Computed values

We ran PBEsol on HSE06 geometries on a complex of a Mg-for-Al substitution and a Ga-for-Al substitution in θ-aluminum(III) oxide (C2/m) (charge 0, spin 1/2, on the Al site with 4 O at a mean 1.77 Å and the Al site with 6 O at a mean 1.93 Å, about C1 symmetry, nucleus: O with 2 Al at 1.82 to 1.97 Å and 1 Mg at 2.13 Å, with the most spin) (remark: HSE06, which gave the structure, may spread the hole too far) and found that its isotropic hyperfine interaction with the oxygen-17 nucleus is -18.3 MHz, its anisotropic part b of the ¹⁷O hyperfine interaction (A∥ = a_iso + 2b) is -64.9 MHz, its ¹⁷O quadrupole coupling constant is -6.10 MHz and its spin density integrated over the atom's Voronoi cell is 0.438 electrons.

We ran r²SCAN + harmonic transition-state theory on interstitial C diffusion in hafnium diboride (P6/mmm) (along the fastest diffusion direction, in the (001) plane) (remark: not checked against measurements; most of the impurity would be trapped at vacancies, so a measured diffusivity would be lower) and found that its log₁₀ D (D in m²/s) at 100 °C is -24.2, its log₁₀ D (D in m²/s) at 400 °C is -16.2, its log₁₀ D (D in m²/s) at 800 °C is -12.5, its Arrhenius activation energy Ea of diffusion at 400 °C is 1.33 eV and its log10 of the diffusion pre-exponential factor D0 (m²/s) at 400 °C is -6.3.

We ran HSE on a complex of a Ti-for-Mg substitution and an Al-for-Mg substitution in magnesium monoxide (charge +1, spin 1, about C2v symmetry, nucleus: O with 6 Mg at 2.10 Å, 4.71 Å from the atom with the most spin, mean of 2 alike) and found that its ¹⁷O principal hyperfine coupling constant (smallest in magnitude) is -0.31 MHz, its ¹⁷O A-tensor eigenvalue of intermediate magnitude is -0.31 MHz, its oxygen-17 hyperfine interaction tensor eigenvalue farthest from zero is -0.69 MHz and its A_iso^core(¹⁷O) is 0.02 MHz.

We ran r²SCAN on the 14 O atoms (those within 4 Å of the defect) at an O vacancy holding one H (charge +1; as H on metal; the missing O was bonded to 4 Ga; nearest metals Ga at 1.9 Å, Ga at 2.2 Å, Ga at 2.3 Å, Ga at 2.5 Å and Ga at 3.3 Å) in amorphous oxide of In and Ga in the atomic ratio 1:5 (remark: not checked against measurements; a learned potential made the glass; without the cell's charged background, about 0.2 eV higher per unit of positive charge) and found that its average initial-state O 1s BE shift vs. the same atoms in the defect-free cell is 0.14 eV.

When a complex of a N self-interstitial and an Y-for-Al substitution in aluminium nitride (charge 0, spin 1/2, about Cs symmetry, nucleus: Al with 4 N at 1.90 to 1.92 Å, 2.96 Å from the atom with the most spin) is calculated with HSE (remark: the isotropic part lacks core polarization), the isotropic component of the aluminum-27 hyperfine interaction is -2.50 MHz and the ²⁷Al anisotropic hyperfine constant b (A∥ = a + 2b) is 0.44 MHz.

We ran rev-vdW-DF2 on Ir6 cluster adsorbed on the clean (-111) surface of monoclinic ZrO2 (most stable configuration found, no reaction with the surface) (remark: the same calculation in r2SCAN+rVV10 missed its lab check; rests on an intact structure that is metastable against reacting with the surface) and found that its cluster binding energy per atom vs. separated adatoms on the surface (positive = bound) is 2.08 eV, its energy to remove one atom from the cluster as an isolated adatom is 2.35 eV, its ΔE of fission into supported clusters of size 4 and 2 is 2.70 eV and its ΔE of fission into supported clusters of size 3 and 3 is 2.48 eV.

When a Sb-for-La substitution in A-lanthanum sesquioxide (charge -1, spin 1/2, about Cs symmetry, nucleus: O with 3 La at 2.28 to 2.33 Å, 3.02 Å from the atom with the most spin) is calculated with r²SCAN on HSE06 geometries (remark: this charge is never the stable one), the spin density integrated over the atom's Voronoi cell is 0.027 electrons.

We ran r²SCAN ΔSCF on r²SCAN+rVV10 geometries on a C atom (in C8H21HfN2S; bonded to 3 H and C; one of 4 alike) of the adsorbed product of the step O-Hf(NEt2)3* + H2S → O-Hf(NEt2)2(SH)* + HNEt2 (earlier: Hf(NEt2)4 binds at O-H and loses NEt2 as HNEt2) on (101) face of alpha-cristobalite SiO2 carrying 4.9 hydroxyls per square nanometre as single silanols (θ = 0.61 nm⁻²) (remark: its lab check passed, but had no case like this; the product may have lower forms) and found that its binding energy Eb of the carbon 1s level with respect to the vacuum level of the surface without adsorbates (calibrated to one measured line) is 289.84 eV.